compound	system	theory	remark	avg. bond length (stretching bonds) [Å]	interatomic force constant along the bond axis, from the Cartesian Hessian [eV/Å²]
OH-terminated α-cristobalite SiO₂(101) with 4.9 single Si-OH groups per nm²	band of the Si-O stretch of OH bonded to Hf and Si (one mode per cell) at the reacting site after the step O-H* + HfBr4 → O-HfBr3* + HBr, 1.6 nm² surface cell	r²SCAN+rVV10	the product may have lower forms	1.677	18.4